First-principles data

Crystal; Symmetry; Method; Remark; Energy of mixing ΔE_mix (reference states: CsAgRuCl6 and CsAgRuBr6, both in space group P312) [meV atom⁻¹]
RuAgCsBr5Cl; P1; HSE06; doubtful: it includes the strain energy of another functional's geometry; -26.79